DFT-r2SCAN gives monoclinic terbium iron phosphide Tb2Fe12P7 (space group Pm, No. 6) a volume of 13 Å³/atom.
DFT-r2SCAN predicts that orthorhombic CaGdO(BO3) (space group Pnma, No. 62) has a volume of 13 Å³/atom.
DFT-r2SCAN gives tetragonal thallium copper manganese sulfide TlCuMnS2 (space group I-4m2, No. 119) a volume of 21 Å³/atom.
r²SCAN+rVV10 gives triclinic MnP2S8 (space group P-1, No. 2) a volume of 22 Å³/atom.
DFT-r2SCAN predicts that monoclinic aluminum niobium oxide AlNbO4 (space group C2/m, No. 12) has a volume of 12 Å³/atom.
DFT-r2SCAN gives orthorhombic cobalt copper germanide Co2CuGe2 (space group Pmma, No. 51) a volume of 13 Å³/atom.
DFT-r2SCAN gives Dy11In6Si4 (space group I4/mmm) a volume of 25 Å³/atom.
r²SCAN+rVV10 gives hexagonal cesium sodium bismuth phosphide Cs4Na2BiP (space group P-6m2, No. 187) a volume of 42 Å³/atom.
DFT-r2SCAN predicts that triclinic barium zirconium nitride Ba5Zr2N6 (space group P-1, No. 2) has a volume of 22 Å³/atom.
r²SCAN+rVV10 gives CaTe2 (space group Pa-3) a volume of 35 Å³/atom.
r²SCAN+rVV10 predicts that Ba4AgInSe6 (space group P21/c) has a volume of 31 Å³/atom.
r²SCAN+U predicts that trigonal barium iron niobium oxide Ba3Fe2NbO9 (space group P-3m1, No. 164) has a volume of 13 Å³/atom.
DFT-r2SCAN gives Au2GeP2 (space group C2/m) a volume of 19 Å³/atom.
DFT-r2SCAN gives TlBi3O4Br2 (space group Amm2) a volume of 21 Å³/atom.
DFT-r2SCAN predicts that monoclinic magnesium titanium sulfide MgTi4S8 (space group C2/m, No. 12) has a volume of 19 Å³/atom.
DFT-r2SCAN gives cubic intermetallic Y4PtIn12 (space group Im-3m, No. 229) a volume of 24 Å³/atom.